## RuO on O-precovered Ru(0001) (7.9 O/nm²), 1.02 nm² cell
rev-vdW-DF2 results
adsorbate net charge from Bader charge analysis: 0.08 e
work-function difference between the surface with and without the adsorbate: 0.44 eV
upper end of the adsorbate's harmonic vibrational spectrum: 927 cm⁻¹

## cyclo-C(CHC)CCHCHCH adsorption structure on Rh(211)
rev-vdW-DF2 results
adsorbate net charge from Bader charge analysis: -0.69 e
ΔΦ upon adsorption (1 adsorbate per 1.07 nm²): -0.69 eV
upper end of the adsorbate's harmonic vibrational spectrum: 3107 cm⁻¹

## CH3CH2CH2 adsorbed on Mo(111)
rev-vdW-DF2 results
adsorbate net charge from Bader charge analysis: -0.52 e
ΔΦ upon adsorption (1 adsorbate per 1.2 nm²): -0.35 eV
upper end of the adsorbate's harmonic vibrational spectrum: 3009 cm⁻¹

## Ru(EtCp)2 adsorbed on TiN(111), with a full layer of NH in the places of the next N, coverage 0.68 per nm², intact
r²SCAN+rVV10 results
remark: an idealized termination
Q$_{Bader}$(adsorbate), net: -0.02 e
ΔΦ$_{ads}$: 0.05 eV

## HCOOH adsorbed on amorphous SiO$_2$ with 2.1 OSiMe3 and 2.1 OH per nm², coverage 0.69 per nm², intact
r²SCAN+rVV10 results
remark: distant slab atoms move, so it may depend on the cell's size; one small patch, and a learned potential made the glass; the surface is metastable, as it has a lower form; at best metastable, as a reacted form is lower in r2SCAN+rVV10
Q$_{Bader}$(adsorbate), net: 0.01 e
adsorption-induced change in vacuum level, ΔE$_{vac}$: -0.11 eV

## SiMe4 adsorbed on Ir(111), with a quarter layer of O in fcc hollows (2×2), coverage 0.98 per nm², intact
r²SCAN+rVV10 results
Q$_{Bader}$(adsorbate), net: 0.16 e
ΔΦ$_{ads}$: -0.82 eV